First-principles data

α-cristobalite SiO2(101) with 4.9 single silanols per nm², band of the O-H stretch of weakly hydrogen-bonded OH bonded to Si (the lower in wavenumber of 2 such; 4 modes per cell) at the reacting site before the step O-H* + RuCpEt(CO)2 → O-Ru(C5H5)(CO)2* + C2H6, 1.6 nm² cell by r²SCAN+rVV10 (remark: such values missed their lab check in r2SCAN+rVV10) -> ω_harm (intensity-weighted mean) 3696 cm⁻¹, harmonic wavenumber with deuterium substituted for hydrogen 2692 cm⁻¹